Simulation summary

crystal	symmetry	case	method	result
TiNbCu	P4/nmm, No. 129	-	r2SCAN	volume 15.5 Å³/atom
MgAu6Ge	P4/mmm, No. 123	Sn dopant on a Ge site (SnGe), substituted fraction x = 1/4	PET-OMAD-S (machine-learned potential)	substitution energy -0.44 eV